Computed values

ZrGaAlSi in I4/mmm / DFT (r2SCAN) / volume: 17 Å³ per atom
Hg₂SnSe₄ in I4̄, no. 82 / r²SCAN+rVV10 / mean energy of the longitudinal polar phonons: 15 meV / static permittivity behind the polarons: 17.2
LiLaBi₂ in P4/nmm, no. 129 / DFT (r2SCAN) / net magnetic moment: 0.0 μB per atom
LiTa2S4 in P-3m1 / DFT (r2SCAN) / formation energy: -1.4 eV per atom
YAl₄B in P6/mmm, no. 191 / DFT (PBE) / net magnetic moment: 0.0 μB per atom
LiCuP in I4/mmm, no. 139 / DFT (PBEsol) / net magnetic moment: 0.0 μB per atom
KCu₄Se₃ in P4/mmm, no. 123 / linear response in r²SCAN / electron-phonon coupling λ: 0.32
KZn₂ScTe₄ in C2/m, no. 12 / DFT (r2SCAN) (remark: without LO-TO splitting) / highest zone-center phonon frequency: 244 cm⁻¹
AgScMo₂O₈ in P3̄m1, no. 164 / hybrid DFT (HSE06) / computed band gap: 4.5 eV
LiReO₄ (lithium rhenate(VII)) in I4₁/a, no. 88 / DFT (r2SCAN) / density: 5.64 g/cm³ / energy above competing phases: 69 meV/atom / cohesive energy: 5.34 eV/atom [expt.: LiReO4 (P-1): density = 4.81 g/cm³]
PbGeS₃ in P2₁/c, no. 14 / DFT (r2SCAN) / formation energy: -0.5 eV per atom
HfSb₂O₆ in P3, no. 143 / r²SCAN+rVV10 / density-of-states mass of the electrons: 1.19 mₑ / electron mass in the lightest direction: 0.64 mₑ / electron mass in the heaviest direction: 0.77 mₑ / electrons' distance to the next band at their edge: 1.73 eV / density-of-states mass of the holes: 0.64 mₑ / hole mass in the lightest direction: 0.44 mₑ
RbCa₂RhH₈ in P3̄m1, no. 164 / hybrid DFT (HSE06) / computed least direct gap: 3.17 eV
LiScPtSn in F-43m / r²SCAN+rVV10 / volume: 17 Å³ per atom
In₂GaAlP₄ in I4̄2m, no. 121 / DFT (r2SCAN) / density: 4.08 g/cm³ / energy above competing phases: 22 meV/atom / cohesive energy: 3.58 eV/atom
Ba₄O₃Cl₂ in P6̄2m, no. 189 / r²SCAN+rVV10 / volume: 23 Å³ per atom
LaCu₂In in Fm3̄m, no. 225 / PBEsol with the coupling to phonons / Sommerfeld coefficient γ: 5.49 mJ/(mol K²)
CsAlO₂ (caesium aluminate) in Fd3̄m, no. 227 / DFT (r2SCAN) (remark: without LO-TO splitting) / highest zone-center phonon frequency: 899 cm⁻¹
In₆Te₄Se₅ in Cm, no. 8 / DFT (PBE) / density: 5.30 g/cm³ / energy above competing phases: 28 meV/atom / cohesive energy: 2.86 eV/atom
NaCaTi₂VSiO₁₀ in C2, no. 5 / DFT (r2SCAN) / hydrostatic piezoelectric coefficient: 25.7 pC/N / largest piezoelectric shear coefficient: 42.0 pC/N / largest coupling of a shear thickness vibration: 18.2 %
Ti₂NH₂ in P3̄m1, no. 164 / DFT (r2SCAN) / resistivity at 300 K: 14 μΩ cm
LiO₂ (lithium superoxide) in C2/m, no. 12 / hybrid DFT (HSE06) / computed least direct gap: 2.17 eV
GeIBr in Pnma, no. 62 / r²SCAN+rVV10 / computed band gap: 2.2 eV
TaF₅ (tantalum(V) fluoride) in C2/m, no. 12 / hybrid DFT (HSE06) (remark: without LO-TO splitting) / highest zone-center phonon frequency: 755 cm⁻¹